First-principles data

4H-SiC, point defect Pt_C, 4H, C(k) site, neutral charge state by HSE06 (remark: from a small supercell, whose images affect the defect strongly) → distance between Pt and its 3 nearest Si neighbours 2.25 Å, k_stretch(Pt–Si) for the 3 nearest Si atoms 13.2 eV/Å², d(Pt–Si) for the 4th nearest Si atom 2.29 Å, spring constant along the line from platinum to the 4th closest silicon atom 12.7 eV/Å²